Computed values

HSE06+rVV10 on r2SCAN+rVV10 geometries run on one Ru atom on a free-standing octahedral (1T) HfS2 monolayer missing one S atom from the upper face and a nearest S atom from the lower face (remark: the same calculation in r2SCAN+rVV10 missed its lab check) finished: binding energy (at its deepest site, against the free atom, positive if bound) = 6.21 eV, energy relative to the free atom (at the transition state for passing through) = -4.47 eV, energy relative to an adatom on the pristine sheet (at its deepest site) = -1.94 eV, energy relative to an adatom on the pristine sheet (at the transition state for passing through) = -0.20 eV
r²SCAN run on Cu in Fm-3m, pair of substitutional In and Rh atoms on the Cu sublattice, 108-site supercell, pair separation 3.55 Å, lattice-site separation 3.57 Å, 4 common host neighbors (remark: this method missed its lab check on indium's pairs in Cu and Ag) finished: binding energy (positive if they attract) = 0.048 eV
rev-vdW-DF2 on r2SCAN+rVV10 geometries run on single Sb atom on freestanding monolayer h-BN with one B vacancy (remark: the same calculation in r2SCAN+rVV10 missed its lab check) finished: binding energy (at its deepest site, against the free atom, positive if bound) = 8.39 eV, energy relative to an adatom on the pristine sheet (at its deepest site) = -8.22 eV
r2SCAN+rVV10 run on isolated Ir atom on defective free-standing ML 1T-ZrS2 (one V_S, upper S sublayer) (remark: this method missed its lab check) finished: binding energy (at its deepest site, against the free atom, positive if bound) = 6.63 eV, energy relative to the free atom (at the transition state for passing through) = -4.70 eV, energy relative to bulk Ir (at its deepest site) = 0.95 eV, energy relative to bulk Ir (at the transition state for passing through) = 2.89 eV, energy relative to an adatom on the pristine sheet (at its deepest site) = -1.38 eV, energy relative to an adatom on the pristine sheet (at the transition state for passing through) = 0.56 eV
rev-vdW-DF2 run on isolated Ta atom on substrate-free 1H-NbS2 single layer with a through-thickness S divacancy, one S atom missing from each face at the same lateral site (remark: the same calculation in r2SCAN+rVV10 missed its lab check; includes a lasting relaxation of the sheet) finished: binding energy (at its deepest site, against the free atom, positive if bound) = 7.88 eV, energy relative to the free atom (at the transition state for passing through) = -6.22 eV, energy relative to bulk Ta (at its deepest site) = 0.37 eV, energy relative to bulk Ta (at the transition state for passing through) = 2.03 eV, energy relative to an adatom on the pristine sheet (at its deepest site) = 0.04 eV, energy relative to an adatom on the pristine sheet (at the transition state for passing through) = 1.70 eV
r2SCAN+rVV10 run on one Bi atom on unsupported monolayer h-BN with a four-atom pore (one B and its three neighbours missing) (remark: this method missed its lab check) finished: binding energy (at its deepest site, against the free atom, positive if bound) = 1.18 eV, energy relative to the free atom (at the transition state for passing through) = 1.99 eV, energy relative to bulk Bi (at its deepest site) = 1.36 eV, energy relative to bulk Bi (at the transition state for passing through) = 4.54 eV, energy relative to an adatom on the pristine sheet (at its deepest site) = -1.01 eV, energy relative to an adatom on the pristine sheet (at the transition state for passing through) = 2.17 eV
rev-vdW-DF2 on r2SCAN+rVV10 geometries run on one Au atom on free-standing pristine graphene, at 2% biaxial tension (remark: the same calculation in r2SCAN+rVV10 missed its lab check) finished: binding energy (at its deepest site, against the free atom, positive if bound) = 0.40 eV, energy relative to the free atom (at the transition state for passing through) = 9.67 eV
HSE06+rVV10 on r2SCAN+rVV10 geometries run on single hafnium adatom on suspended monolayer PtS2 (1T polytype) without defects (remark: the same calculation in r2SCAN+rVV10 missed its lab check) finished: binding energy (at its deepest site, against the free atom, positive if bound) = 8.36 eV, energy relative to the free atom (at the transition state for passing through) = -5.36 eV
r2SCAN+rVV10 run on one Ag atom on free-standing monolayer 1H-MoS2 with one S vacancy in the upper face, at 4% biaxial tension (remark: this method missed its lab check) finished: binding energy (at its deepest site, against the free atom, positive if bound) = 3.06 eV, energy relative to the free atom (at the transition state for passing through) = 0.80 eV, energy relative to bulk Ag (at its deepest site) = 0.10 eV, energy relative to bulk Ag (at the transition state for passing through) = 3.96 eV, energy relative to an adatom on the pristine sheet (at its deepest site) = -1.94 eV, energy relative to an adatom on the pristine sheet (at the transition state for passing through) = 1.92 eV
RPBE on r2SCAN+rVV10 geometries run on lone titanium atom on a free-standing one-layer 1H-WS2 membrane with a top-side S vacancy dimer (remark: the same calculation in r2SCAN+rVV10 missed its lab check) finished: binding energy (at its deepest site, against the free atom, positive if bound) = 4.63 eV, energy relative to the free atom (at the transition state for passing through) = -0.45 eV, energy relative to an adatom on the pristine sheet (at its deepest site) = -3.09 eV, energy relative to an adatom on the pristine sheet (at the transition state for passing through) = 1.09 eV
RPBE on r2SCAN+rVV10 geometries run on one sodium atom on free-standing monolayer 1H-WSe2 with oxygen in place of one selenium of the upper face (remark: the same calculation in r2SCAN+rVV10 missed its lab check) finished: binding energy (at its deepest site, against the free atom, positive if bound) = 0.56 eV, energy relative to the free atom (at the transition state for passing through) = 5.10 eV, energy relative to an adatom on the pristine sheet (at its deepest site) = -0.39 eV, energy relative to an adatom on the pristine sheet (at the transition state for passing through) = 5.27 eV
r2SCAN+rVV10 run on Ir single atom on free-standing 1L h-BN with a four-atom vacancy cluster (one N plus three neighbours) whose 6 rim atoms are substituted by O (remark: this method missed its lab check) finished: binding energy (at its deepest site, against the free atom, positive if bound) = 0.77 eV, energy relative to the free atom (at the transition state for passing through) = 0.19 eV, energy relative to bulk Ir (at its deepest site) = 6.82 eV, energy relative to bulk Ir (at the transition state for passing through) = 7.77 eV, energy relative to an adatom on the pristine sheet (at its deepest site) = 0.30 eV, energy relative to an adatom on the pristine sheet (at the transition state for passing through) = 1.25 eV
HSE06+rVV10 on r2SCAN+rVV10 geometries run on one V atom on a free-standing octahedral (1T) SnS2 monolayer missing one S atom from its upper face (remark: the same calculation in r2SCAN+rVV10 missed its lab check) finished: binding energy (at its deepest site, against the free atom, positive if bound) = 6.13 eV, energy relative to the free atom (at the transition state for passing through) = -3.52 eV, energy relative to an adatom on the pristine sheet (at its deepest site) = -2.08 eV, energy relative to an adatom on the pristine sheet (at the transition state for passing through) = 0.53 eV
r²SCAN run on Al in Fm-3m, O-P pair (interstitial O and P on Al's site), 108-site supercell (remark: not checked against measurements) finished: binding energy (of the most stable configuration found, positive if they attract) = 0.125 eV
r2SCAN+rVV10 run on single Cd atom on a freestanding h-BN sheet, one layer thick, with a divacancy (remark: this method missed its lab check) finished: binding energy (at its deepest site, against the free atom, positive if bound) = 3.89 eV, energy relative to the free atom (at the transition state for passing through) = -3.86 eV, energy relative to bulk Cd (at its deepest site) = -2.56 eV, energy relative to bulk Cd (at the transition state for passing through) = -2.53 eV, energy relative to an adatom on the pristine sheet (at its deepest site) = -3.72 eV, energy relative to an adatom on the pristine sheet (at the transition state for passing through) = -3.69 eV
rev-vdW-DF2 on r2SCAN+rVV10 geometries run on single Pt adatom on free-standing pristine graphene under 2% biaxial tensile strain (remark: the same calculation in r2SCAN+rVV10 missed its lab check) finished: binding energy (at its deepest site, against the free atom, positive if bound) = 1.97 eV, energy relative to the free atom (at the transition state for passing through) = 6.71 eV